First-principles data

Formula; Space group; Functional; Mass of Th per volume by the RPA [g/cm³]
Th3TlC; Pm-3m, cubic; derived from the RPA on the volume (on r2SCAN's orbitals); 8.66